Relaxed structures from a DFT study of the Si vacancy on Si-terminated MnP-type PdSi(001)

They can include metastable forms and reference structures, such as a clean host or a free molecule. Learned potentials proposed many of the starting structures, and made any amorphous part.

A slab (Pd72Si83), relaxed in r2SCAN with the first 72 atoms held:
155
Lattice="10.3501 -11.1664 0 10.3501 11.1664 0 0 0 24" pbc="T T F"
Si 7.763 -6.566 6.5
Si 11.213 -6.566 6.5
Si 4.313 -0.982 6.5
Si 7.763 -0.982 6.5
Si 11.213 -0.982 6.5
Si 14.663 -0.982 6.5
Si 18.113 -0.982 6.5
Si 4.313 4.601 6.5
Si 7.763 4.601 6.5
Si 11.213 4.601 6.5
Si 14.663 4.601 6.5
Si 11.213 10.184 6.5
Pd 9.488 -8.358 7.228
Pd 12.938 -8.358 7.228
Pd 2.587 -2.775 7.228
Pd 6.038 -2.775 7.228
Pd 9.488 -2.775 7.228
Pd 12.938 -2.775 7.228
Pd 16.388 -2.775 7.228
Pd 6.038 2.808 7.228
Pd 9.488 2.808 7.228
Pd 12.938 2.808 7.228
Pd 16.388 2.808 7.228
Pd 9.488 8.391 7.228
Pd 6.038 -5.567 7.951
Pd 9.488 -5.567 7.951
Pd 12.938 -5.567 7.951
Pd 2.587 0.016 7.951
Pd 6.038 0.016 7.951
Pd 9.488 0.016 7.951
Pd 12.938 0.017 7.951
Pd 16.388 0.017 7.951
Pd 19.838 0.017 7.951
Pd 6.038 5.6 7.951
Pd 9.488 5.6 7.951
Pd 12.938 5.6 7.951
Si 11.213 -9.357 8.679
Si 4.313 -3.774 8.679
Si 7.763 -3.774 8.679
Si 11.213 -3.774 8.679
Si 14.663 -3.774 8.679
Si 4.313 1.809 8.679
Si 7.763 1.809 8.679
Si 11.213 1.809 8.679
Si 14.663 1.809 8.679
Si 18.113 1.809 8.679
Si 7.763 7.393 8.679
Si 11.213 7.393 8.679
Si 9.488 -7.393 9.565
Si 12.938 -7.393 9.565
Si 2.587 -1.809 9.565
Si 6.038 -1.809 9.565
Si 9.488 -1.809 9.565
Si 12.938 -1.809 9.565
Si 16.388 -1.809 9.565
Si 6.038 3.774 9.565
Si 9.488 3.774 9.565
Si 12.938 3.774 9.565
Si 16.388 3.774 9.565
Si 9.488 9.357 9.565
Pd 7.763 -5.6 10.294
Pd 11.213 -5.6 10.294
Pd 14.663 -5.6 10.294
Pd 0.863 -0.016 10.294
Pd 4.313 -0.017 10.294
Pd 7.763 -0.016 10.294
Pd 11.213 -0.017 10.294
Pd 14.663 -0.017 10.294
Pd 18.113 -0.017 10.294
Pd 7.763 5.567 10.294
Pd 11.213 5.567 10.294
Pd 14.663 5.567 10.294
Pd 11.233 -2.812 10.935
Pd 11.21 2.778 10.935
Pd 18.115 2.76 10.947
Pd 11.212 8.338 10.923
Pd 11.166 -8.38 11.002
Pd 4.308 -2.807 10.963
Pd 7.773 -2.803 10.954
Pd 14.649 -2.817 10.983
Pd 18.085 -2.804 10.953
Pd 4.361 2.765 10.988
Pd 7.723 2.78 11.024
Pd 14.709 2.796 10.998
Si 12.931 0.982 11.727
Si 9.483 -10.221 11.798
Si 12.918 -4.675 11.803
Si 6.024 -4.603 11.75
Si 9.521 -4.632 11.756
Si 16.41 -4.583 11.771
Si 2.594 0.93 11.765
Si 9.487 0.923 11.77
Si 6.029 0.962 11.839
Si 16.391 0.972 11.769
Si 9.46 6.494 11.797
Si 12.956 6.503 11.763
Si 7.716 -6.567 12.561
Si 11.264 -0.96 12.642
Si 14.576 -1.008 12.641
Si 11.18 10.12 12.613
Si 4.269 -1.043 12.733
Si 7.837 -1.039 12.723
Si 18.07 -0.947 12.707
Si 4.363 4.551 12.71
Si 11.238 4.619 12.65
Si 11.114 -6.612 12.788
Si 7.727 4.484 12.835
Si 14.754 4.581 12.778
Pd 9.467 8.451 13.133
Pd 12.866 -2.769 13.246
Pd 6.048 -2.714 13.209
Pd 9.593 -2.727 13.176
Pd 2.632 2.842 13.161
Pd 9.569 2.817 13.192
Pd 12.889 2.876 13.167
Pd 12.866 8.382 13.192
Pd 9.37 -8.382 13.339
Pd 16.394 -2.655 13.258
Pd 16.493 2.83 13.314
Pd 5.951 2.728 13.476
Pd 9.227 -5.553 14.096
Pd 6.213 -5.453 14.115
Pd 9.579 -0.019 14.144
Pd 12.944 0.127 14.129
Pd 9.627 5.518 14.15
Pd 6.007 5.725 14.053
Pd 12.895 -5.607 14.197
Pd 2.452 -0.105 14.167
Pd 6.087 -0.113 14.174
Pd 19.884 -0.035 14.19
Pd 16.187 0.12 14.153
Pd 13.021 5.616 14.16
Si 11.189 -9.39 14.722
Si 14.622 -3.82 14.693
Si 14.67 1.931 14.748
Si 7.953 -3.583 14.914
Si 7.951 1.757 14.855
Si 4.237 -3.737 14.975
Si 18.08 1.468 14.954
Si 3.873 1.725 15.017
Si 10.961 7.448 14.952
Si 7.737 -7.324 15.095
Si 11.407 1.933 15.053
Si 11.884 -3.644 15.424
Si 9.046 8.874 15.444
Si 17.342 -3.595 15.491
Si 9.875 -2.282 15.534
Si 12.63 -7.718 15.594
Si 2.437 -2.252 15.557
Si 6.069 -2.316 15.609
Si 9.57 3.391 15.593
Si 13.188 3.544 15.566
Si 13.407 -1.838 15.653
Si 15.808 -1.82 15.666
Si 5.947 1.809 15.972

A slab (Pd72Si83), relaxed in r2SCAN with the first 72 atoms held:
155
Lattice="10.3501 -11.1664 0 10.3501 11.1664 0 0 0 24" pbc="T T F"
Si 7.763 -6.566 6.5
Si 11.213 -6.566 6.5
Si 4.313 -0.982 6.5
Si 7.763 -0.982 6.5
Si 11.213 -0.982 6.5
Si 14.663 -0.982 6.5
Si 18.113 -0.982 6.5
Si 4.313 4.601 6.5
Si 7.763 4.601 6.5
Si 11.213 4.601 6.5
Si 14.663 4.601 6.5
Si 11.213 10.184 6.5
Pd 9.488 -8.358 7.228
Pd 12.938 -8.358 7.228
Pd 2.587 -2.775 7.228
Pd 6.038 -2.775 7.228
Pd 9.488 -2.775 7.228
Pd 12.938 -2.775 7.228
Pd 16.388 -2.775 7.228
Pd 6.038 2.808 7.228
Pd 9.488 2.808 7.228
Pd 12.938 2.808 7.228
Pd 16.388 2.808 7.228
Pd 9.488 8.391 7.228
Pd 6.038 -5.567 7.951
Pd 9.488 -5.567 7.951
Pd 12.938 -5.567 7.951
Pd 2.587 0.016 7.951
Pd 6.038 0.016 7.951
Pd 9.488 0.016 7.951
Pd 12.938 0.017 7.951
Pd 16.388 0.017 7.951
Pd 19.838 0.017 7.951
Pd 6.038 5.6 7.951
Pd 9.488 5.6 7.951
Pd 12.938 5.6 7.951
Si 11.213 -9.357 8.679
Si 4.313 -3.774 8.679
Si 7.763 -3.774 8.679
Si 11.213 -3.774 8.679
Si 14.663 -3.774 8.679
Si 4.313 1.809 8.679
Si 7.763 1.809 8.679
Si 11.213 1.809 8.679
Si 14.663 1.809 8.679
Si 18.113 1.809 8.679
Si 7.763 7.393 8.679
Si 11.213 7.393 8.679
Si 9.488 -7.393 9.565
Si 12.938 -7.393 9.565
Si 2.587 -1.809 9.565
Si 6.038 -1.809 9.565
Si 9.488 -1.809 9.565
Si 12.938 -1.809 9.565
Si 16.388 -1.809 9.565
Si 6.038 3.774 9.565
Si 9.488 3.774 9.565
Si 12.938 3.774 9.565
Si 16.388 3.774 9.565
Si 9.488 9.357 9.565
Pd 7.763 -5.6 10.294
Pd 11.213 -5.6 10.294
Pd 14.663 -5.6 10.294
Pd 0.863 -0.016 10.294
Pd 4.313 -0.017 10.294
Pd 7.763 -0.016 10.294
Pd 11.213 -0.017 10.294
Pd 14.663 -0.017 10.294
Pd 18.113 -0.017 10.294
Pd 7.763 5.567 10.294
Pd 11.213 5.567 10.294
Pd 14.663 5.567 10.294
Pd 4.312 2.78 10.899
Pd 11.225 2.78 10.939
Pd 14.62 2.772 10.947
Pd 11.213 -8.43 10.972
Pd 4.382 -2.82 11.004
Pd 7.748 -2.818 11.01
Pd 14.678 -2.849 11.002
Pd 18.047 -2.8 11.018
Pd 7.797 2.771 10.981
Pd 18.103 2.78 10.974
Pd 11.21 8.369 10.95
Pd 11.214 -2.795 11.093
Si 6.026 1.006 11.729
Si 16.39 0.974 11.709
Si 12.942 6.564 11.737
Si 9.468 -10.206 11.776
Si 6.062 -4.657 11.826
Si 9.496 -4.561 11.76
Si 12.903 -4.627 11.807
Si 2.611 0.914 11.752
Si 12.908 0.935 11.762
Si 9.513 0.954 11.791
Si 6.056 6.535 11.82
Si 9.48 6.572 11.75
Si 11.199 -6.734 12.631
Si 14.664 -1 12.558
Si 7.67 -0.91 12.597
Si 14.553 4.584 12.623
Si 4.356 -1.039 12.678
Si 7.901 4.497 12.679
Si 4.331 4.66 12.722
Si 11.235 4.691 12.66
Si 11.235 10.197 12.709
Si 7.761 -6.622 12.781
Si 11.217 -1.005 12.814
Si 18.008 -0.999 12.753
Pd 2.586 -2.712 13.178
Pd 2.76 2.789 13.18
Pd 16.284 2.846 13.17
Pd 5.93 2.912 13.155
Pd 12.852 2.85 13.236
Pd 9.496 8.493 13.178
Pd 9.429 -8.427 13.344
Pd 9.691 2.868 13.267
Pd 6.138 -2.818 13.423
Pd 16.299 -2.806 13.439
Pd 9.37 -2.729 13.436
Pd 13.094 -2.835 13.462
Pd 9.662 -5.551 13.99
Pd 5.918 0.126 14.027
Pd 5.857 -5.67 14.142
Pd 2.686 0.021 14.15
Pd 13.124 0.102 14.133
Pd 16.202 0.146 14.058
Pd 12.986 5.699 14.142
Pd 12.707 -5.694 14.184
Pd 19.784 0.026 14.16
Pd 9.34 0.146 14.176
Pd 6.342 5.535 14.16
Pd 9.498 5.732 14.155
Si 11.269 -9.378 14.675
Si 11.204 -3.797 14.7
Si 18.017 1.785 14.744
Si 14.595 -4.418 14.795
Si 7.824 -4.269 14.848
Si 4.315 -3.713 14.934
Si 11.236 1.579 14.925
Si 14.52 2.066 14.945
Si 7.79 -1.503 15.049
Si 4.403 1.899 15.026
Si 7.816 7.469 14.962
Si 11.204 7.563 14.963
Si 14.638 -1.608 15.105
Si 8.526 2.127 15.351
Si 2.663 -2.076 15.549
Si 6.382 3.274 15.481
Si 12.829 -7.811 15.573
Si 16.461 3.405 15.589
Si 12.562 3.639 15.612
Si 9.428 9.125 15.561
Si 10.152 3.824 15.654
Si 16.055 -3.216 16.128
Si 6.373 -2.985 16.153

A slab (Pd72Si83), relaxed in r2SCAN with the first 72 atoms held:
155
Lattice="10.3501 -11.1664 0 10.3501 11.1664 0 0 0 24" pbc="T T F"
Si 7.763 -6.566 6.5
Si 11.213 -6.566 6.5
Si 4.313 -0.982 6.5
Si 7.763 -0.982 6.5
Si 11.213 -0.982 6.5
Si 14.663 -0.982 6.5
Si 18.113 -0.982 6.5
Si 4.313 4.601 6.5
Si 7.763 4.601 6.5
Si 11.213 4.601 6.5
Si 14.663 4.601 6.5
Si 11.213 10.184 6.5
Pd 9.488 -8.358 7.228
Pd 12.938 -8.358 7.228
Pd 2.587 -2.775 7.228
Pd 6.038 -2.775 7.228
Pd 9.488 -2.775 7.228
Pd 12.938 -2.775 7.228
Pd 16.388 -2.775 7.228
Pd 6.038 2.808 7.228
Pd 9.488 2.808 7.228
Pd 12.938 2.808 7.228
Pd 16.388 2.808 7.228
Pd 9.488 8.391 7.228
Pd 6.038 -5.567 7.951
Pd 9.488 -5.567 7.951
Pd 12.938 -5.567 7.951
Pd 2.587 0.016 7.951
Pd 6.038 0.016 7.951
Pd 9.488 0.016 7.951
Pd 12.938 0.017 7.951
Pd 16.388 0.017 7.951
Pd 19.838 0.017 7.951
Pd 6.038 5.6 7.951
Pd 9.488 5.6 7.951
Pd 12.938 5.6 7.951
Si 11.213 -9.357 8.679
Si 4.313 -3.774 8.679
Si 7.763 -3.774 8.679
Si 11.213 -3.774 8.679
Si 14.663 -3.774 8.679
Si 4.313 1.809 8.679
Si 7.763 1.809 8.679
Si 11.213 1.809 8.679
Si 14.663 1.809 8.679
Si 18.113 1.809 8.679
Si 7.763 7.393 8.679
Si 11.213 7.393 8.679
Si 9.488 -7.393 9.565
Si 12.938 -7.393 9.565
Si 2.587 -1.809 9.565
Si 6.038 -1.809 9.565
Si 9.488 -1.809 9.565
Si 12.938 -1.809 9.565
Si 16.388 -1.809 9.565
Si 6.038 3.774 9.565
Si 9.488 3.774 9.565
Si 12.938 3.774 9.565
Si 16.388 3.774 9.565
Si 9.488 9.357 9.565
Pd 7.763 -5.6 10.294
Pd 11.213 -5.6 10.294
Pd 14.663 -5.6 10.294
Pd 0.863 -0.016 10.294
Pd 4.313 -0.017 10.294
Pd 7.763 -0.016 10.294
Pd 11.213 -0.017 10.294
Pd 14.663 -0.017 10.294
Pd 18.113 -0.017 10.294
Pd 7.763 5.567 10.294
Pd 11.213 5.567 10.294
Pd 14.663 5.567 10.294
Pd 11.189 -8.419 10.943
Pd 14.672 -2.803 10.928
Pd 14.64 2.768 10.932
Pd 11.231 8.355 10.915
Pd 7.796 -8.371 11.009
Pd 4.367 -2.839 11.002
Pd 7.768 -2.837 11.008
Pd 11.18 -2.816 10.996
Pd 18.068 -2.795 10.991
Pd 4.373 2.776 11.001
Pd 7.768 2.774 11.016
Pd 11.148 2.78 11.014
Si 2.599 0.897 11.741
Si 12.91 0.958 11.739
Si 16.395 0.952 11.746
Si 9.5 6.6 11.732
Si 9.482 -10.208 11.804
Si 12.955 -4.69 11.755
Si 6.065 -4.633 11.828
Si 9.485 -4.583 11.8
Si 16.37 -4.602 11.784
Si 6.029 1.018 11.779
Si 9.489 0.982 11.8
Si 12.922 6.497 11.766
Si 11.244 -6.622 12.602
Si 4.288 -1.103 12.644
Si 7.78 -0.973 12.621
Si 14.565 4.603 12.625
Si 7.836 4.68 12.607
Si 11.24 -1.083 12.681
Si 18.022 -1.036 12.736
Si 14.59 -0.898 12.652
Si 11.205 4.55 12.728
Si 11.223 10.202 12.69
Si 4.379 4.537 12.755
Si 7.873 -6.668 12.89
Pd 12.891 -8.39 13.143
Pd 9.57 8.52 13.147
Pd 13.05 -2.792 13.169
Pd 12.959 2.841 13.193
Pd 16.269 2.827 13.172
Pd 12.864 8.383 13.191
Pd 16.194 -2.684 13.27
Pd 9.636 -8.423 13.389
Pd 6.174 -2.782 13.43
Pd 9.419 -2.752 13.458
Pd 9.348 2.815 13.461
Pd 6.134 2.853 13.469
Pd 5.827 0.073 14.049
Pd 9.598 5.726 14.023
Pd 5.914 -5.671 14.127
Pd 9.793 -5.459 14.071
Pd 9.662 0.051 14.085
Pd 12.799 0.078 14.124
Pd 16.271 0.116 14.149
Pd 12.89 -5.658 14.152
Pd 2.665 -0.086 14.161
Pd 19.702 0 14.166
Pd 12.909 5.604 14.186
Pd 6.178 5.756 14.168
Si 18.107 1.891 14.685
Si 11.368 -9.499 14.848
Si 7.842 -4.334 14.837
Si 14.593 -3.979 14.814
Si 4.204 1.814 14.787
Si 11.452 -3.713 14.853
Si 11.197 1.887 14.933
Si 4.347 -3.733 14.951
Si 7.633 1.349 14.978
Si 14.709 1.98 15.028
Si 11.077 7.485 14.992
Si 7.692 4.136 15.077
Si 7.803 -1.196 15.154
Si 17.309 -3.422 15.382
Si 9.109 8.901 15.462
Si 12.916 -7.776 15.581
Si 2.573 -2.197 15.557
Si 13.066 -1.953 15.552
Si 12.88 3.469 15.57
Si 16.581 3.474 15.572
Si 15.586 -1.817 15.681
Si 6.456 -2.937 16.058
Si 9.136 2.652 16.174

A slab (Pd72Si83), relaxed in r2SCAN with the first 72 atoms held:
155
Lattice="10.3501 -11.1664 0 10.3501 11.1664 0 0 0 24" pbc="T T F"
Si 7.763 -6.566 6.5
Si 11.213 -6.566 6.5
Si 4.313 -0.982 6.5
Si 7.763 -0.982 6.5
Si 11.213 -0.982 6.5
Si 14.663 -0.982 6.5
Si 18.113 -0.982 6.5
Si 4.313 4.601 6.5
Si 7.763 4.601 6.5
Si 11.213 4.601 6.5
Si 14.663 4.601 6.5
Si 11.213 10.184 6.5
Pd 9.488 -8.358 7.228
Pd 12.938 -8.358 7.228
Pd 2.587 -2.775 7.228
Pd 6.038 -2.775 7.228
Pd 9.488 -2.775 7.228
Pd 12.938 -2.775 7.228
Pd 16.388 -2.775 7.228
Pd 6.038 2.808 7.228
Pd 9.488 2.808 7.228
Pd 12.938 2.808 7.228
Pd 16.388 2.808 7.228
Pd 9.488 8.391 7.228
Pd 6.038 -5.567 7.951
Pd 9.488 -5.567 7.951
Pd 12.938 -5.567 7.951
Pd 2.587 0.016 7.951
Pd 6.038 0.016 7.951
Pd 9.488 0.016 7.951
Pd 12.938 0.017 7.951
Pd 16.388 0.017 7.951
Pd 19.838 0.017 7.951
Pd 6.038 5.6 7.951
Pd 9.488 5.6 7.951
Pd 12.938 5.6 7.951
Si 11.213 -9.357 8.679
Si 4.313 -3.774 8.679
Si 7.763 -3.774 8.679
Si 11.213 -3.774 8.679
Si 14.663 -3.774 8.679
Si 4.313 1.809 8.679
Si 7.763 1.809 8.679
Si 11.213 1.809 8.679
Si 14.663 1.809 8.679
Si 18.113 1.809 8.679
Si 7.763 7.393 8.679
Si 11.213 7.393 8.679
Si 9.488 -7.393 9.565
Si 12.938 -7.393 9.565
Si 2.587 -1.809 9.565
Si 6.038 -1.809 9.565
Si 9.488 -1.809 9.565
Si 12.938 -1.809 9.565
Si 16.388 -1.809 9.565
Si 6.038 3.774 9.565
Si 9.488 3.774 9.565
Si 12.938 3.774 9.565
Si 16.388 3.774 9.565
Si 9.488 9.357 9.565
Pd 7.763 -5.6 10.294
Pd 11.213 -5.6 10.294
Pd 14.663 -5.6 10.294
Pd 0.863 -0.016 10.294
Pd 4.313 -0.017 10.294
Pd 7.763 -0.016 10.294
Pd 11.213 -0.017 10.294
Pd 14.663 -0.017 10.294
Pd 18.113 -0.017 10.294
Pd 7.763 5.567 10.294
Pd 11.213 5.567 10.294
Pd 14.663 5.567 10.294
Pd 11.213 -2.81 10.913
Pd 7.782 2.772 10.933
Pd 14.644 2.772 10.933
Pd 11.213 8.371 10.935
Pd 7.766 -8.373 11.022
Pd 11.213 -8.408 10.979
Pd 4.279 -2.817 10.988
Pd 7.765 -2.813 10.968
Pd 14.661 -2.813 10.968
Pd 4.307 2.793 11.021
Pd 11.214 2.768 10.978
Pd 7.795 8.35 10.988
Si 9.475 -10.17 11.778
Si 6.069 -4.668 11.799
Si 16.357 -4.669 11.8
Si 9.467 -4.624 11.767
Si 12.958 -4.623 11.767
Si 9.464 0.918 11.79
Si 12.96 0.918 11.789
Si 2.6 0.997 11.779
Si 6.056 0.96 11.757
Si 16.37 0.96 11.758
Si 9.509 6.564 11.761
Si 12.916 6.563 11.76
Si 11.213 -6.564 12.556
Si 4.304 -1.052 12.635
Si 18.12 -1.052 12.637
Si 7.72 -1.014 12.703
Si 11.213 -0.987 12.682
Si 14.704 -1.014 12.703
Si 0.864 -0.843 12.711
Si 7.806 4.63 12.654
Si 11.214 4.554 12.656
Si 14.62 4.631 12.654
Si 7.803 -6.625 12.82
Si 4.273 4.542 12.819
Pd 6.053 -2.79 13.248
Pd 16.372 -2.789 13.248
Pd 9.555 -2.703 13.177
Pd 12.871 -2.703 13.178
Pd 6.231 2.83 13.221
Pd 9.425 2.813 13.229
Pd 13.002 2.814 13.229
Pd 16.189 2.829 13.224
Pd 9.672 8.452 13.266
Pd 12.756 8.451 13.264
Pd 9.541 -8.33 13.36
Pd 12.886 -8.329 13.361
Pd 9.725 -5.519 14.109
Pd 12.702 -5.518 14.109
Pd 5.877 0.003 14.088
Pd 16.546 0.004 14.091
Pd 9.554 5.62 14.119
Pd 12.872 5.621 14.121
Pd 6.024 -5.635 14.204
Pd 9.39 -0.041 14.194
Pd 13.034 -0.039 14.191
Pd 2.765 0.092 14.154
Pd 19.66 0.091 14.154
Pd 6.052 5.531 14.205
Si 4.255 -3.861 14.576
Si 11.211 1.616 14.627
Si 7.821 7.305 14.573
Si 4.396 1.91 14.708
Si 18.031 1.91 14.707
Si 11.21 -3.608 14.942
Si 11.213 -9.726 14.961
Si 11.213 -7.343 15.07
Si 8.121 1.933 15.215
Si 14.323 1.932 15.204
Si 11.218 7.606 15.227
Si 7.122 -3.699 15.381
Si 15.295 -3.701 15.378
Si 9.179 -2.373 15.511
Si 13.24 -2.375 15.513
Si 2.861 -1.952 15.604
Si 6.09 3.332 15.611
Si 16.344 3.337 15.614
Si 9.953 3.586 15.59
Si 12.478 3.582 15.587
Si 9.216 9.21 15.605
Si 5.46 -1.981 15.656
Si 16.96 -1.984 15.654

A slab (Pd72Si83), relaxed in r2SCAN with the first 72 atoms held:
155
Lattice="10.3501 -11.1664 0 10.3501 11.1664 0 0 0 24" pbc="T T F"
Si 7.763 -6.566 6.5
Si 11.213 -6.566 6.5
Si 4.313 -0.982 6.5
Si 7.763 -0.982 6.5
Si 11.213 -0.982 6.5
Si 14.663 -0.982 6.5
Si 18.113 -0.982 6.5
Si 4.313 4.601 6.5
Si 7.763 4.601 6.5
Si 11.213 4.601 6.5
Si 14.663 4.601 6.5
Si 11.213 10.184 6.5
Pd 9.488 -8.358 7.228
Pd 12.938 -8.358 7.228
Pd 2.587 -2.775 7.228
Pd 6.038 -2.775 7.228
Pd 9.488 -2.775 7.228
Pd 12.938 -2.775 7.228
Pd 16.388 -2.775 7.228
Pd 6.038 2.808 7.228
Pd 9.488 2.808 7.228
Pd 12.938 2.808 7.228
Pd 16.388 2.808 7.228
Pd 9.488 8.391 7.228
Pd 6.038 -5.567 7.951
Pd 9.488 -5.567 7.951
Pd 12.938 -5.567 7.951
Pd 2.587 0.016 7.951
Pd 6.038 0.016 7.951
Pd 9.488 0.016 7.951
Pd 12.938 0.017 7.951
Pd 16.388 0.017 7.951
Pd 19.838 0.017 7.951
Pd 6.038 5.6 7.951
Pd 9.488 5.6 7.951
Pd 12.938 5.6 7.951
Si 11.213 -9.357 8.679
Si 4.313 -3.774 8.679
Si 7.763 -3.774 8.679
Si 11.213 -3.774 8.679
Si 14.663 -3.774 8.679
Si 4.313 1.809 8.679
Si 7.763 1.809 8.679
Si 11.213 1.809 8.679
Si 14.663 1.809 8.679
Si 18.113 1.809 8.679
Si 7.763 7.393 8.679
Si 11.213 7.393 8.679
Si 9.488 -7.393 9.565
Si 12.938 -7.393 9.565
Si 2.587 -1.809 9.565
Si 6.038 -1.809 9.565
Si 9.488 -1.809 9.565
Si 12.938 -1.809 9.565
Si 16.388 -1.809 9.565
Si 6.038 3.774 9.565
Si 9.488 3.774 9.565
Si 12.938 3.774 9.565
Si 16.388 3.774 9.565
Si 9.488 9.357 9.565
Pd 7.763 -5.6 10.294
Pd 11.213 -5.6 10.294
Pd 14.663 -5.6 10.294
Pd 0.863 -0.016 10.294
Pd 4.313 -0.017 10.294
Pd 7.763 -0.016 10.294
Pd 11.213 -0.017 10.294
Pd 14.663 -0.017 10.294
Pd 18.113 -0.017 10.294
Pd 7.763 5.567 10.294
Pd 11.213 5.567 10.294
Pd 14.663 5.567 10.294
Pd 11.232 -8.38 10.935
Pd 7.771 -2.819 10.918
Pd 7.771 2.774 10.928
Pd 7.782 8.333 10.949
Pd 7.784 -8.395 10.956
Pd 4.287 -2.813 10.958
Pd 11.233 -2.789 11.003
Pd 14.625 -2.802 10.965
Pd 4.274 2.785 10.988
Pd 11.234 2.77 10.993
Pd 14.65 2.789 10.982
Pd 11.22 8.361 10.972
Si 9.485 -10.23 11.731
Si 9.494 -4.636 11.747
Si 6.037 0.918 11.744
Si 6.026 -4.676 11.783
Si 12.953 -4.537 11.78
Si 9.494 0.912 11.776
Si 16.375 0.904 11.775
Si 2.575 0.986 11.779
Si 12.951 1.018 11.797
Si 6.021 6.477 11.779
Si 9.493 6.512 11.795
Si 12.943 6.576 11.779
Si 7.805 -6.622 12.647
Si 18.129 -1.055 12.604
Si 4.297 -1 12.649
Si 11.248 -6.502 12.707
Si 7.713 -0.997 12.658
Si 11.247 4.484 12.741
Si 7.769 4.615 12.68
Si 11.194 10.211 12.691
Si 11.209 -1.041 12.783
Si 14.689 -0.996 12.761
Si 4.206 4.426 12.793
Si 14.684 4.607 12.764
Pd 16.386 -2.764 13.148
Pd 6.058 -2.733 13.131
Pd 9.585 -8.336 13.172
Pd 9.386 -2.757 13.193
Pd 6.142 2.77 13.174
Pd 9.403 2.818 13.189
Pd 16.4 2.81 13.184
Pd 9.515 8.411 13.244
Pd 2.574 -2.658 13.256
Pd 12.722 -8.37 13.361
Pd 12.989 -2.661 13.373
Pd 13.026 2.873 13.38
Pd 12.973 -5.39 14.043
Pd 6.251 -5.615 14.139
Pd 9.477 -5.572 14.139
Pd 5.931 -0.022 14.146
Pd 2.64 0.099 14.146
Pd 19.718 0.05 14.12
Pd 12.925 0.155 14.072
Pd 5.909 5.444 14.108
Pd 12.902 5.705 14.065
Pd 16.576 -0.085 14.174
Pd 9.399 -0.037 14.173
Pd 9.512 5.548 14.207
Si 4.269 1.881 14.667
Si 18.216 1.883 14.798
Si 11.216 7.327 14.77
Si 11.107 -9.506 14.92
Si 11.003 -3.804 14.946
Si 11.009 1.731 14.888
Si 15.008 -3.856 14.952
Si 7.549 -3.66 14.953
Si 15.044 1.649 15.015
Si 7.626 1.835 15.024
Si 5.537 -2.276 15.407
Si 8.494 7.526 15.394
Si 9.74 -7.621 15.538
Si 3.498 -3.63 15.5
Si 16.79 -2.311 15.484
Si 9.36 -2.171 15.577
Si 5.793 3.402 15.584
Si 9.411 3.387 15.578
Si 16.558 3.484 15.573
Si 2.048 -1.785 15.667
Si 9.995 9.336 15.651
Si 13.016 -3.153 15.843
Si 13.015 2.299 15.849
